dissociation of adsorbed CH3NCH2 into adsorbed CH3NCH and H on the Hf/N-terminated HfN(100) surface by rev-vdW-DF2 (remark: this method missed its lab check; the program warned about an electronic state) -> E_a from the adsorbed reactant 0.70 eV, E_TS relative to the gas-phase reactant -1.27 eV
C2H2_ad → 2 CH_ad on Ru(10-11) by rev-vdW-DF2 (remark: this method missed its lab check) -> E_a from the adsorbed reactant 0.38 eV, E_TS relative to the gas-phase reactant -3.03 eV
surface reaction CF3C(O)2CHC(O)O_ads → CF3C(O)O_ads + CHC(O)O_ads over Cu(111) by optB88-vdW//rev-vdW-DF2 (remark: the same calculation in rev-vdW-DF2 missed its lab check) -> E_a from the adsorbed reactant 0.69 eV
Mo(CO)2(NO)(a) → Mo(CO)(NO)(a) + CO(a) on the molybdenum (321) surface by RPBE//rev-vdW-DF2 (remark: the saddle has no imaginary mode on a rigid slab) -> E_a from the adsorbed reactant 0.53 eV
decomposition of surface-bound CH3NH2 to CH2NH2* and H* on Ru/Si-terminated CsCl-type RuSi (110) by RPBE//rev-vdW-DF2 -> E_a from the adsorbed reactant 1.42 eV, E_TS relative to the gas-phase reactant 0.92 eV
cleavage of iodine from surface-bound AlH2I, with AlH2 and I both staying adsorbed, on Al3Ta(110) terminated by aluminum by rev-vdW-DF2 (remark: this method missed its lab check) -> E_a from the adsorbed reactant 0.49 eV, E_TS relative to the gas-phase reactant -1.79 eV
reaction RhCp(CO)2* → Rh(CO)2* + (Cp)* on Rh(111) precovered with 12.7 H per nm², surface cell area 1.57 nm² by RPBE//rev-vdW-DF2 (remark: DFT didn't follow the whole path) -> E_a from the adsorbed reactant 0.92 eV, E_TS relative to the gas-phase reactant 0.20 eV
HCN* → CH* + N* on Ir(111) at a CH precoverage of 5.8 nm⁻², surface cell area 1.03 nm² by RPBE//rev-vdW-DF2 -> E_a from the adsorbed reactant 1.36 eV, reverse barrier referenced to the products adsorbed separately 1.78 eV, E_TS relative to the gas-phase reactant 1.14 eV, ΔE_a,app (covered − clean), with gas-phase reference states 0.90 eV